| formula | space group | system | method | remark | average electron effective mass [mₑ] |
|---|---|---|---|---|---|
| ordered WS1.5Te0.5 | Pmc21 | 2D slab, 1 layer thick | PBE+D3(BJ) | doubtful | 0.50 |
| Ba2SrSi6N2O12 | P3 | - | WC | - | 0.46 |
| Cs3As2I9 | P-3m1 | - | DFT (PBEsol) | - | 0.20 |
| ordered Sc0.5In0.25Al0.25N | Pmm2 | - | DFT (PBEsol) | - | 0.54 |
| NbNO | C2/m | - | DFT (PBEsol) | doubtful | 1.46 |
| HfZrSiGeO8 | I-4m2 | - | DFT (PBE) | doubtful | 1.60 |
| O1-nickel(IV) oxide | - | - | DFT-LDA | - | 0.79 |
| ordered Sn0.5Si0.25Ge0.25O2 | Pmmm | - | mBJ | - | 0.31 |
| ordered Cd0.2Mg0.1Zn0.7Te | Pm | - | DFT (PBEsol) | - | 0.08 |
| ordered Ta0.5Nb0.5N | Pc | - | AM05 | doubtful | 0.50 |
| Mg2TiSnO6 | R3 | - | DFT (PBE) | - | 0.84 |
| NaAg3Li4S4 | P-43m | - | DFT (PBE) | - | 0.20 |
| Yb4S3O | Pm-3m | - | DFT (PBE) | - | 0.37 |
| SnSSe | C2/m | 2D slab, 1 layer thick | PBE+D3(BJ) | doubtful | 0.34 |
| Al3InO6 | R3 | - | DFT-LDA | - | 0.39 |
| ordered AlAs0.8Sb0.2 | R3m | - | DFT-LDA | - | 0.32 |